Crystal; System; Theory; Remark; Result
near-interface N dangling bond back-bonded to two Si and one Ga for Si3N4 on polar GaN faces; 1.3 Å into the amorphous Si3N4 from interface 1, the Ga face, (0001), of GaN against Si3N4, total charge +1, reaction: N-H + H on an anion → bare N + H2; r²SCAN + harmonic transition-state theory; "one path at one site in one model; more than one step, with one saddle converged; a lower spin state wasn't relaxed; no saddle lies above both ends; only H's modes are counted, with one too many at the saddle; no tunnelling; not checked against measurements"; "forward H/D kinetic isotope effect at 125 °C 5.2; forward H/D kinetic isotope effect at 400 °C 2.2"
bare TiN(100) versus amorphous SiO2 with 4.1 OH per nm²; "initial uptake of (1-ethyl-1,4-cyclohexadiene)(ethylbenzene)ruthenium after the inhibitor acetylacetone (enol) (100 Pa; a layer with a one-molecule gap in each cell wherever it stays), precursor at 10 Pa"; transition-state theory on optB88-vdW//r²SCAN+rVV10 (no better than guessing on published processes); "r2SCAN+rVV10 missed its lab check on sticking probabilities; first steps on ideal surfaces, not a film's selectivity; one patch of a glass that a learned potential made; the limits are for a further step that takes 1 s or no time; the reference surface relaxed to a lower form; the slab has a lower form; this approach missed its lab check on selectivity; uptake on SiO2 is rough; uptake on TiN(100) is rough"; "lower-bound log₁₀ uptake-rate ratio, TiN(100)/SiO2, at 250 °C -19.0; lower-bound log₁₀ uptake-rate ratio, TiN(100)/SiO2, at 350 °C -16.7; upper end of the estimated range of log10 of the TiN(100)-to-SiO2 uptake rate ratio at 250 °C -14.4; upper end of the estimated range of log10 of the TiN(100)-to-SiO2 uptake rate ratio at 350 °C -10.9"
SiH2(ads) → SiH(ads) + H(ads) on the Cu(111) surface; -; RPBE//rev-vdW-DF2; -; transition-state energy relative to the adsorbed reactant 0.25 eV
H loss from cyclo[CH2CH2CH2CH2CH2CH2]* to the surface, giving cyclo[CH2CH2CH2CH2CH2CH]* + H*, on Ir(111); -; harmonic transition-state theory on r²SCAN+rVV10//rev-vdW-DF2; the same calculation in rev-vdW-DF2 missed its lab check on barriers; "log10(k_f/s⁻¹) at 200 °C 7.6; log10(k_f/s⁻¹) at 300 °C 8.6; log10(k_f/s⁻¹) at 400 °C 9.2; lg(k_rev/s⁻¹) at 300 °C, site-normalised, unit coverages 6.3; log₁₀ of the surface reaction probability per collision from the gas phase at 300 °C 0.0"
monoclinic P21/c ZrO2 with 6.25% cation-site Ga doping and 1.56% of O sites vacant for charge compensation; clamped to the polar phase's (001) plane at 0% biaxial strain, in its own lowest orientation, one quasi-random Zr30Ga2O63 cell; r²SCAN+rVV10; not checked against measurements; "pseudocubic short-axis length 5.051 angstrom; second-longest pseudocubic lattice parameter 5.261 angstrom; longest pseudocubic lattice parameter 5.282 angstrom"
the reactant complex of the gas-phase addition MoO2I2 + NH3 → Mo(NH2O)(OH)I2; singlet; PW6B95-D3(BJ)//ωB97X-D3(BJ); not checked against measurements; H − H(separated reactants) at 298 K -56.0 kJ/mol
insertion channel of the gas-phase SiH2 + SiH2(CH3)2 reaction leading to CH3SiH(CH3)SiH3; -; PW6B95-D3(BJ)//ωB97X-D3(BJ); -; ΔH of reaction at 298 K -229.8 kJ/mol
gas-phase reaction SiF3(NiPr2) → SiF3(NHiPr) + propene; -; r²SCAN-D4//PBE0-D3(BJ); not checked against measurements; enthalpy of activation, ΔH‡, at T = 298 K for one step 258.1 kJ/mol